r²SCAN run on S substituting for Cu at the coincidence interface of Al-terminated θ-CuAl2(001) with Ti(0001), one solute atom per 1.08 nm², matched at 3:15 surface cells, rotated by 15°, Ti strained by 0.1% and -3.6% (remark: not checked against measurements; an idealized interface, with no sites tried inside the Ti; the partner has distorted; the host has moments that may be an artifact; the interface was relaxed in a higher electronic state; the conductor would break within itself first) finished: free-surface segregation energy from a substitutional site in bulk CuAl2 (negative if bound) (solute on the Ti fracture surface) = -3.96 eV
r²SCAN run on Cl substituting for Al at the metastable form of the coincidence interface of Al-terminated θ-CuAl2(001) with Ta-terminated WC-type TaN(0001), 1 solute per 1.08 nm², 3:15 surface unit cell match, twist angle 15°, TaN strain 0.1% and -3.7% (remark: not checked against measurements; an idealized interface, with no sites tried inside the TaN; the clean interface may be only metastable; the fracture surfaces are metastable; the host has moments that may be an artifact; the conductor would break within itself first) finished: free-surface segregation energy from a substitutional site in bulk CuAl2 (negative if bound) (solute on the CuAl2 fracture surface) = -3.92 eV